First-principles data

compound & space group & method & atomic volume [Å3/atom] \\
\hline
AuNiRhTa & I-4m2 & MACE-MPA-0 (machine-learned potential) & 14.9 \\